DFT results

Q: What does rev-vdW-DF2 give for monoclinic Ni₂Cl₃Br (space group C2/m, No. 12) (+2% (001) biaxial strain)?
A: The mean atomic volume is 21.1 Å³/atom.

Q: What does PBEsol give for tetragonal SrTi₂GeO₆ (space group P4/mmm, No. 123)?
A: The elastic stiffness coefficient c33 is 347.9 GPa and the elastic stiffness coefficient c44 is 82.24 GPa.